* hydroxylated α-cristobalite SiO₂(101) (single silanols, 4.9 OH/nm²), band of the O-H stretch of OH bonded to Si (one mode per cell) at the reacting site after the step Ge-O-H* + HfCl4 → Ge-O-HfCl3* + HCl (earlier: GeCl4 binds at O-H and loses Cl as HCl, then H2O replaces the grafted group's Cl with OH, releasing HCl (three times)), 1.6 nm² cell: DFT-PBEsol (remark: such values missed their lab check in r2SCAN+rVV10; the product may have lower forms) band position (harmonic approximation) 3641 1/cm